Calculated properties

Formula & Case & Theory & Remark & Core-level Zn 2p binding-energy shift (relative to its element's mean in the defect-free film) [eV] \\
\hline
glassy InGaZnO$_{4}$ & Zn atom (with a share of the trapped electrons; neighbours O at 2.01, 2.01 and 2.26 Å; nearest metal Zn at 2.44 Å; 2.42 Å from the defect) at an O vacancy (charge 0; the missing O was bonded to 1 Ga and 2 Zn; nearest metals Zn at 1.8 Å, Zn at 2.4 Å, Ga at 3.5 Å, Zn at 3.6 Å and Zn at 3.6 Å) & r²SCAN ΔSCF & not checked against measurements; a learned potential made the glass; it may ionize in a larger cell; includes a lasting rearrangement of the glass & -0.76 \\